Computed values

Q: What does HSE06 give for Pb-site Al in tetragonal PbTiO3 (space group #99) (with the pure elements as reservoirs) (remark: not checked against measurements)?
A: The midgap formation energy is -2.98 eV, the equilibrium charge state for a mid-gap Fermi level is 1 e, the defect formation energy ΔHD,q (q = +1, EF = EV) is -4.55 eV and the defect formation energy ΔHD,q (q = 0, EF = EV) is -1.76 eV.

Q: What does r2SCAN-D4//ωB97X-D3(BJ) give for the reaction of TaF5 with HCOOH to form Ta(HCOO)F4 and HF in the gas phase (remark: the same calculation in ωB97M-V missed its lab check on transition metals' reaction enthalpies)?
A: The enthalpy change from reactants to products at 298 K is 3.9 kJ/mol.